revPBE+D3 run on Zr3Al (Pm-3m) finished: spin moment of Zr = 0.00 μB